Simulation summary

compound & space group & method & formation energy from the elements [eV per atom] \\
\hline
Lu & P6$_{3}$/mmc & r2SCAN+rVV10 & 0.00 \\
NaNi$_{3}$H$_{6}$ & C2/m & r²SCAN & -0.12 \\